Simulation summary

Formula; System; Method; Remark; Vertical charge transition level above the GaN VBM (charge +1 → 0) [eV]; E_relax after vertical transition (+1 → 0) [eV]; Vertical charge transition level above the GaN VBM (charge 0 → +1) [eV]; E_relax after vertical transition (0 → +1) [eV]; ΔQ (+1/0) [amu^½ Å]
V_Ga close to the coherent Al0.25Ga0.75N/GaN(0001) heterointerface, Al0.25Ga0.75N strained to GaN; Al0.25Ga0.75N side of interface 2, which is the N-polar (000-1) face of GaN, 6.1 Å in, 4 N nearest neighbours; HSE; "one site in one model; a metastable level; a broken-symmetry spin state; this method missed its lab check"; 0.97; 0.37; 0.24; 0.36; 1.4